DFT (LDA) gives Ti2BC (C2/m) a net magnetic moment μ of 0.00 μB per atom.
r2SCAN+rVV10 predicts that Sr₂BeAs₂ (#132) has a net magnetic moment μ of 0.00 μB per atom.
r2SCAN+rVV10 predicts that K₂HgTiTe₄ (#121) has a net magnetic moment μ of 0.00 μB per atom.
DFT (r2SCAN) gives In₂(CN₂)₃ (#12) a net magnetic moment μ of 0.00 μB per atom.
DFT (r2SCAN) gives Zr₃C₂Po (#194) a net magnetic moment μ of 0.00 μB per atom.
r2SCAN+rVV10 predicts that Mg4HfTi3N8 (C2/m) has a net magnetic moment μ of 0.00 μB per atom.
DFT (r2SCAN) gives delafossite AgRhO2 (R-3m) a net magnetic moment μ of 0.00 μB per atom.
HSE06+D3 predicts that Rb₂(NO₂)Br (#61) has a net magnetic moment μ of 0.00 μB per atom.
DFT-PBEsol gives Zr₃Ir₃GaSi₂ (#189) a net magnetic moment μ of 0.00 μB per atom.
DFT (r2SCAN) gives Zr₃GeO₇ (#15) a net magnetic moment μ of 0.00 μB per atom.
DFT (r2SCAN) predicts that La₄N₃F (#166) has a net magnetic moment μ of 0.00 μB per atom.
DFT (r2SCAN) predicts that Ti₂Pd₉Sb (#123) has a net magnetic moment μ of 0.00 μB per atom.
r2SCAN+rVV10 gives NaAgSnTe₂ (#62) a net magnetic moment μ of 0.00 μB per atom.
DFT (r2SCAN) gives Zr₈C₂N (#12) a net magnetic moment μ of 0.00 μB per atom.
r2SCAN+rVV10 gives Ac₂Te₃ (#62) a net magnetic moment μ of 0.00 μB per atom.
r2SCAN+rVV10 gives Li7BiS2 (I4/mmm) a net magnetic moment μ of 0.00 μB per atom.
r2SCAN+U gives LiCrSiO₄ (#91) a net magnetic moment μ of 0.00 μB per atom.
r2SCAN+rVV10 gives Au₂TeBr₆ (#148) a net magnetic moment μ of 0.00 μB per atom.
DFT (r2SCAN) predicts that CsLi₂AlO₃ (#40) has a net magnetic moment μ of 0.00 μB per atom.
r2SCAN+U+rVV10 gives WMo₂O₆ (#136) a net magnetic moment μ of 0.00 μB per atom.
r2SCAN+rVV10 gives NbPdTe5 (Pnma) a net magnetic moment μ of 0.00 μB per atom.
DFT (r2SCAN) gives Ga₂TiIr₃O₁₂ (#65) a net magnetic moment μ of 0.00 μB per atom.
r2SCAN+U+rVV10 gives Ni₂VRe₂SbO₁₄ (#143) (remark: the magnetic order is undecided) a net magnetic moment μ of 0.00 μB per atom.
Measurements on Fe3Pt (Cu3Au type, Pm-3m) find a saturation moment per atom of 2.24 μB (0 K, ordered state). DFT (r2SCAN) gives Fe₃Pt (#223) a net magnetic moment μ of 2.33 μB per atom.